Q: What does r²SCAN+rVV10 give for hexagonal Gd6FeBi2 (space group P-62m)?
A: The μ0M is 2.09 T and the DOS spin polarization at EF is 40 %.

Q: What does r2SCAN give for K2(O2)F2 (space group P21/c)?
A: The μ0M is 0.20 T.

Task: estimate the r²SCAN+rVV10 result for Ba2Sr3As3 (space group P63/mcm).
Answer: μ0M 0.040 T and DOS spin polarization at EF 19 %

Task: estimate the r²SCAN+rVV10 result for ScPuCl6 (space group C2/m).
Answer: μ0M 0.27 T

Q: What does r2SCAN give for orthorhombic CsLiNpO3 (space group Cmcm)?
A: The μ0M is 0.33 T.

Q: What does r2SCAN give for tetragonal Ni14AlAs (space group P4/mmm)?
A: The μ0M is 0.53 T and the DOS spin polarization at EF is -76 %.

Q: What does r²SCAN+rVV10 give for monoclinic MnPt2Te6 (space group C2/m)?
A: The μ0M is 0.16 T and the DOS spin polarization at EF is 63 %.

Q: What does r2SCAN give for cubic HfMnFeAl (space group F-43m)?
A: The μ0M is 0.79 T and the DOS spin polarization at EF is 48 %.

Q: What does r2SCAN give for monoclinic Ac2CdRuO6 (space group P21/c)?
A: The μ0M is 0.16 T.

Q: What does r²SCAN+U give for Ti2VO5(OH) (space group P21/c)?
A: The μ0M is 0.24 T.

Q: What does r²SCAN+rVV10 give for trigonal LiSrPuBr6 (space group P-31c)?
A: The μ0M is 0.20 T.

Task: estimate the r2SCAN result for orthorhombic Y7IrS5 (space group Cmc21).
Answer: μ0M 0.013 T and DOS spin polarization at EF -2 %

Q: What does r2SCAN give for Ni3Cu (space group P-6m2)?
A: The μ0M is 0.54 T and the DOS spin polarization at EF is -64 %.

Task: estimate the r2SCAN result for tetragonal Ni9InGa2 (space group P4/mmm).
Answer: μ0M 0.23 T and DOS spin polarization at EF -62 %

Task: estimate the r2SCAN result for tetragonal Ni5GeB (space group P4/mmm).
Answer: μ0M 0.082 T and DOS spin polarization at EF -45 %

Q: What does r2SCAN give for monoclinic Ca2La3Sn4 (space group P21/c)?
A: The μ0M is 0.034 T and the DOS spin polarization at EF is 51 %.

Q: What does r2SCAN give for Cs3GaF7 (space group P4/mbm)?
A: The μ0M is 0.054 T and the DOS spin polarization at EF is -100 %.

Task: estimate the r2SCAN result for hexagonal Sc6FeBi2 (space group P-62m).
Answer: μ0M 0.045 T and DOS spin polarization at EF 62 %

Task: estimate the r2SCAN result for rhombohedral Fr2RaZn3F12 (space group R-3m).
Answer: μ0M 0.076 T and DOS spin polarization at EF -100 %

Q: What does r²SCAN+rVV10 give for triclinic C15H14BrCuN3O2 (space group P-1)?
A: The μ0M is 0.031 T.

Q: What does r²SCAN+rVV10 give for trigonal Cs2Np2SeS3 (space group P3m1)?
A: The μ0M is 0.37 T.

Q: What does r2SCAN give for cubic Nb6MnIn (space group Pm-3)?
A: The μ0M is 0.038 T and the DOS spin polarization at EF is 24 %.

Q: What does r²SCAN+rVV10 give for monoclinic CrNbSe5 (space group P21/m)?
A: The μ0M is 0.22 T and the DOS spin polarization at EF is 25 %.

Task: estimate the r2SCAN result for hexagonal Ba3Sr3In2Ga (space group P-62m).
Answer: μ0M 0.061 T and DOS spin polarization at EF -53 %